DFT results

DFT-r2SCAN run on Y2ScCu2AgO6 [C2] finished: average distance from Cu to its 2 nearest neighbors = 1.835 Å, average distance from Ag to its 2 nearest neighbors = 2.013 Å
DFT-HSE06 run on Na3Cu2AuC6 [C2/m] finished: average distance from Cu to its 2 nearest neighbors = 1.860 Å